4H-SiC, C–F complex (CSi–FC), 4H polytype, charge 0, Cs symmetry, local vibrational mode: the only one, mostly of atoms other than the defect's C and F, in a phonon gap | r2SCAN meta-GGA (remark: its lab check passed, but had no case like this) | isotope shift of the harmonic wavenumber (¹³C in place of ¹²C at the defect's C) -1.0 cm-1